Within DFT (r2SCAN), neutral V_Fe in diiron silicide (#164) (Wyckoff position 1b (0, 0, 0.5), in the Fe-rich limit) is found to have an unrelaxed E_form of 1.13 eV and a total magnetic moment change ΔM of 0.0 Bohr magnetons. Within DFT (r2SCAN), neutral V_Y in Y4Ru3Au (#123) (Wyckoff position 2g (0, 0, 0.36), Y-rich limit) (remark: ends as Ru on Y's site beside a vacancy of Ru) is found to have an unrelaxed E_form of 3.91 eV. Within DFT (r2SCAN), neutral V_P in chalcopyrite GaAs0.5P0.5 (#122) (under phosphorus-rich conditions) is found to have an unrelaxed E_form of 4.15 eV and a total magnetic moment change ΔM of 0.9 Bohr magnetons. Neutral V_O in yttrium ruthenate (#227) (48f site at (0.41, 0.12, 0.12), O-rich conditions) was studied in DFT (r2SCAN), where its unrelaxed E_form equals 4.66 eV and its total magnetic moment change ΔM equals 0.0 Bohr magnetons. Within DFT (r2SCAN), neutral V_Mn in φ-Mn3Al10 (under manganese-rich conditions) is found to have an unrelaxed E_form of 1.70 eV and a total magnetic moment change ΔM of 2.8 Bohr magnetons. A neutral Al vacancy in Sr5Al9 (R-3m) (site 6c at 0 0 0.38, Al-rich) was studied in DFT (r2SCAN), where its unrelaxed E_form equals 1.48 eV. Neutral V_Se in SrMo2O5(SeO3)2 (#2) (Wyckoff 2i, x = 0.27, y = 0.77, z = 0.68, selenium-rich growth) was studied in r2SCAN+rVV10, where its unrelaxed E_form equals 8.65 eV and its total magnetic moment change ΔM equals 2 Bohr magnetons. A neutral Li vacancy in Li2RhF6 (P42/mnm) (Li-rich) was studied in DFT (r2SCAN), where its unrelaxed E_form equals 6.17 eV and its total magnetic moment change ΔM equals 1 Bohr magnetons. Within r2SCAN+rVV10, a neutral Te vacancy in MgCd3Te4 (I-42m) (Te-rich) is found to have an unrelaxed E_form of 3.95 eV and a total magnetic moment change ΔM of 0.0 Bohr magnetons. Neutral V_Ni in L10 NiPt (under nickel-rich conditions) was studied in DFT (r2SCAN), where its unrelaxed E_form equals 1.10 eV and its total magnetic moment change ΔM equals -0.6 Bohr magnetons. A neutral N vacancy in Ta3Zn3N (Fd-3m) (N-rich) was studied in DFT (r2SCAN), where its unrelaxed E_form equals 3.33 eV and its total magnetic moment change ΔM equals 0.0 Bohr magnetons. Neutral V_Nb in ordered Ta0.0625Nb0.9375 (#65) (2c site (0.5, 0, 0.5), under Nb-rich conditions) was studied in DFT (r2SCAN), where its unrelaxed E_form equals 3.07 eV and its total magnetic moment change ΔM equals 0.0 Bohr magnetons. Within DFT (r2SCAN), a neutral O vacancy in Ba3CaIr2O9 (C2/c) (site 8f at 0.23 0.26 0.25, O-rich) is found to have an unrelaxed E_form of 3.54 eV and a total magnetic moment change ΔM of 3 Bohr magnetons. Within DFT (r2SCAN), a neutral Cr vacancy in Sc2CrFe3 (P63/mmc) (Cr-rich) is found to have an unrelaxed E_form of 1.71 eV and a total magnetic moment change ΔM of 1.3 Bohr magnetons. Neutral V_Tl in Tl5Nb2S4Cl9 (#71) (Wyckoff position 2a at (0, 0, 0), Tl-rich limit) was studied in r2SCAN+rVV10, where its unrelaxed E_form equals 1.85 eV and its total magnetic moment change ΔM equals 1 Bohr magnetons. Within DFT (r2SCAN), a neutral Pd vacancy in D023 MnPd3 (I4/mmm) (site 4e at 0 0 0.37, Pd-rich) is found to have an unrelaxed E_form of 1.52 eV and a total magnetic moment change ΔM of 0.6 Bohr magnetons. Within DFT (r2SCAN), a neutral B vacancy in CaRh2B2 (Fddd) (B-rich) is found to have an unrelaxed E_form of 1.90 eV and a total magnetic moment change ΔM of 0.0 Bohr magnetons. Neutral V_Ba in stillwellite-type BaBAsO5 (under barium-rich conditions) was studied in DFT (r2SCAN), where its unrelaxed E_form equals 11.97 eV. Within DFT (r2SCAN), neutral V_Ti in antiperovskite Ti3AlN (under titanium-rich conditions) is found to have an unrelaxed E_form of 2.00 eV and a total magnetic moment change ΔM of 0.0 Bohr magnetons. Within DFT (r2SCAN), neutral V_B in molybdenum iron boride (#127) (under boron-rich conditions) is found to have an unrelaxed E_form of 1.77 eV and a total magnetic moment change ΔM of 0.2 Bohr magnetons. Neutral V_Al in yttrium scandium aluminium garnet (#230) (under aluminum-rich conditions) was studied in DFT (r2SCAN), where its unrelaxed E_form equals 13.54 eV and its total magnetic moment change ΔM equals 1 Bohr magnetons. A neutral Ru vacancy in SrRu4Sb12 (Im-3) (Ru-rich) was studied in DFT (r2SCAN), where its unrelaxed E_form equals 1.97 eV and its total magnetic moment change ΔM equals 0.0 Bohr magnetons. A neutral O vacancy in SnO (Cmce) (O-rich) was studied in r2SCAN+rVV10 (remark: Another defect let the crystal relax to a form that is 35 meV per atom lower, so the crystal is unstable at 0 K, and these numbers are for the undistorted form), where its unrelaxed E_form equals 4.11 eV and its total magnetic moment change ΔM equals 0.0 Bohr magnetons. Neutral V_Si in Hf5Si4 (#92) (Wyckoff position 8b (0.15, 0.8, 0.93), in the Si-rich limit) was studied in DFT (r2SCAN), where its unrelaxed E_form equals 3.60 eV. Neutral V_N in Ti3SiN (#63) (under nitrogen-rich conditions) was studied in DFT (r2SCAN), where its unrelaxed E_form equals 4.95 eV and its total magnetic moment change ΔM equals 0.0 Bohr magnetons. Within DFT (r2SCAN), neutral V_O in hollandite-type BaRu6O12 (Wyckoff position 8g (0.05, 0.4, 0.92), O-rich limit) is found to have an unrelaxed E_form of 3.75 eV and a total magnetic moment change ΔM of 1 Bohr magnetons. Within DFT (r2SCAN), neutral V_Y in YMgZn (#189) (under yttrium-rich conditions) is found to have an unrelaxed E_form of 2.95 eV. Neutral V_Cr in FeSi-type chromium monosilicide (under chromium-rich conditions) was studied in DFT (r2SCAN), where its unrelaxed E_form equals 2.09 eV and its total magnetic moment change ΔM equals -1.3 Bohr magnetons. Within DFT (r2SCAN), neutral V_Ru in Ta2Ru3Zn (#123) (1c site (0.5, 0.5, 0), under Ru-rich conditions) is found to have an unrelaxed E_form of 2.06 eV and a total magnetic moment change ΔM of 0.0 Bohr magnetons. Within DFT (r2SCAN), neutral V_Al in ordered Ga0.75Al0.25N (#215) (under aluminum-rich conditions) is found to have an unrelaxed E_form of 10.13 eV and a total magnetic moment change ΔM of 3 Bohr magnetons. Neutral V_Te in BiSiTe3 (#162) (under tellurium-rich conditions) was studied in r2SCAN+rVV10, where its unrelaxed E_form equals 2.30 eV and its total magnetic moment change ΔM equals 0.0 Bohr magnetons. A neutral S vacancy in In2TeS2 (I41md) (S-rich) was studied in r2SCAN+rVV10, where its unrelaxed E_form equals 2.93 eV and its total magnetic moment change ΔM equals 0.0 Bohr magnetons.